When PZO (PbZrO3) [P4mm] (lattice parameters set to PbTiO3 values) is calculated with PBEsol, the calculated minimum direct energy gap is 2.506 eV.

We ran PBE+D3(BJ) on In3AlPAs3 [R3m] (-0.75% biaxial strain in the (0001) plane) and found that its calculated minimum direct energy gap is 0.444 eV.

We ran PBE on MgZnAl4O8 (magnesium zinc aluminum oxide) [Cm] (-0.75% (001) biaxial strain) and found that its calculated minimum direct energy gap is 3.302 eV.

We ran LDA (VWN) on MgSiNSb [P3m1] (uniaxial [0001] strain of -2%) and found that its calculated minimum direct energy gap is 0.243 eV.